| compound | symmetry | functional | DMC atomization energy per atom [eV/atom] |
|---|---|---|---|
| orthorhombic BaSiO3 | - | diffusion Monte Carlo on cohesion (with LDA's fixed nodes) | 6.25 |
| ZrSn2F8 | P-1 | diffusion Monte Carlo on cohesion (with LDA's fixed nodes) | 4.88 |
| tetragonal ordered PtSe0.5S0.5 | No. 115 | diffusion Monte Carlo on cohesion (with LDA's fixed nodes) | 4.58 |